RbTaSBr4 [C2, no. 5]; r2SCAN+D3(BJ)+SOC; volume per atom 30.9 Å^3/atom
BaSrSc4In2Ga2 [Amm2, no. 38]; r²SCAN; volume per atom 28.2 Å^3/atom
NiCuTe [F-43m, no. 216], -3% biaxial strain in the (001) plane; r²SCAN; volume per atom 16.3 Å^3/atom
SrWO4 [Cmc21]; PET-OMAD-S (machine-learned potential); volume per atom 13.4 Å^3/atom
Mg3InAlS6 [R3m, no. 160]; HSE06+D3(BJ); volume per atom 21.1 Å^3/atom
InGeAlTe3 [P3m1, no. 156]; DFT-LDA; volume per atom 26.4 Å^3/atom
Cr3Ge [Pm-3n], -3% biaxial strain in the (111) plane; GGA-PBEsol; volume per atom 11.2 Å^3/atom
Ga2InAsS3 [Cm, no. 8]; GGA-PBEsol; volume per atom 23.6 Å^3/atom